Computed values

compound; space group; case; theory; V/N [Å3/atom]
TiCuZnIn; F-43m; -; BEEF-vdW; 16.5
V4Mg2CN; #164; -; mBEEF; 12.9
zinc-blende MgSe; F-43m; +1.5% biaxial strain in the (001) plane; r²SCAN; 26.5
InGaZnO4; R3m; -; optPBE-vdW; 12.2
InTaS2; #187; +2.4% uniaxial strain parallel to [0001]; HSEsol; 20.3
GeSi2; Imma; +1% uniaxial strain along [010]; r²SCAN; 21.0
Mg2CaSr7Ba2; #107; -; r²SCAN; 50.6
Ga5InBAs7; #160; +3% uniaxial strain parallel to [0001]; PET-OMAD-S+D3(BJ) (machine-learned potential); 21.8